Computed values

Calculations on Ni(acac) adsorbed on Al/Ni-terminated NiAl(110) (acac: acetylacetonate) with RPBE//rev-vdW-DF2 (remark: the same calculation in rev-vdW-DF2 missed its lab check) yield a formation energy taking Ni(s), CH4(g), H2O(g) and H2(g) as the reference states of 6.22 eV.

With r2SCAN, we obtain for V_O near the a-SiO2/a-InGaZnO4 interface, model 2 (3.0 Å from interface 2 in a-SiO2, coordinated by 2 Si) (remark: one site in one model; one charge is only metastable; the same calculation in HSE06 missed its lab check) a +2/+1 CTL referenced to the VBM of amorphous InGaZnO4 of 2.67 eV.